First-principles data

CuBaTeF (space group P4/nmm, #129)
functional: DFT (PBEsol)
formation energy from the elements: -1.94 eV per atom

Cr2SiO4 (space group Fddd, #70)
functional: r2SCAN meta-GGA
theoretical Eg^dir: 2.42 eV